Simulation summary

* zirconium titanium vanadium sulfide ZrTiVS6 [Cm]: PBEsol+DMFT theoretical band gap 0.00 eV
* VHf2S3Se3 [P3m1], on the lattice of VPt2S3Se3: rVV10 theoretical band gap 0.00 eV